First-principles data

Experimentally, FeTe2 (Pnnm) has a formation enthalpy of -17.2 kcal/mol (298 K). At the r2SCAN+rVV10 level, marcasite FeTe2 (Pnnm) shows a heat of formation of -0.10 eV atom⁻¹.
At the r2SCAN+D4 level, ZnGeCl4 (P21/m) shows a heat of formation of -1.11 eV atom⁻¹.
According to optB86b-vdW, Ta₂ReSbS₆ (C2/m, monoclinic) has a heat of formation of -0.92 eV atom⁻¹.
According to r2SCAN, Cu3Au-type Pt₃Pb has a heat of formation of -0.12 eV atom⁻¹.
At the r2SCAN level, Ni₅GaAs (P4/mmm, tetragonal) shows a heat of formation of -0.28 eV atom⁻¹.
According to r2SCAN, Sc3Nb2Sn3B (P63/mcm) has a heat of formation of -0.52 eV atom⁻¹.
According to r2SCAN+rVV10, CsPdBr₃ (Immm, orthorhombic) has a heat of formation of -1.01 eV atom⁻¹.
According to vdW-DF3-opt2, PdSeS (P2₁2₁2₁, orthorhombic) has a heat of formation of -0.28 eV atom⁻¹.
According to r2SCAN, Nb₂V₃Ga (Amm2, orthorhombic) has a heat of formation of -0.19 eV atom⁻¹.
According to r2SCAN+U, Na3Li3Cr2F12 (Ia-3d) has a heat of formation of -3.13 eV atom⁻¹.
According to r2SCAN, PbMgF₄ (Cmc2₁, orthorhombic) has a heat of formation of -3.19 eV atom⁻¹.
At the r2SCAN level, Cs₂AgCl (R3̄m, rhombohedral) shows a heat of formation of -1.03 eV atom⁻¹.